| crystal | case | theory | remark | H(products) − H(reactants) at 298 K [kJ/mol] | free enthalpy of reaction Δ_rG at 100 °C and 1 bar [kJ/mol] | free enthalpy of reaction Δ_rG at 200 °C and 1 bar [kJ/mol] | free enthalpy of reaction Δ_rG at 300 °C and 1 bar [kJ/mol] | free enthalpy of reaction Δ_rG at 400 °C and 1 bar [kJ/mol] |
|---|---|---|---|---|---|---|---|---|
| the gas-phase reaction Hf(CH3CH(CH3)O)4 + SiH3OH → Hf(CH3CH(CH3)O)3(OSiH3) + CH3CH(CH3)OH | second reactant: a molecular model of a lone silanol, in its smallest model; surface modeled: silica | ωB97M-V//ωB97X-D3(BJ) | not checked against measurements | -23.9 | -29.0 | -30.5 | -31.9 | -33.3 |